Computed values

At the PBEsol level, a Ga-on-Ge substitution in LaZrGe (I4/mmm) (1 in 10) shows an electronic density of states near the Fermi level (within about 0.4 eV) of 1.206 states/eV per atom.
At the HSE06 level, YRuSi (1 0 0) (P4/nmm) (18.7 Å film) (remark: doubtful: it includes the strain energy of another functional's geometry) shows a surface energy per unit area of 1.9 J m-2.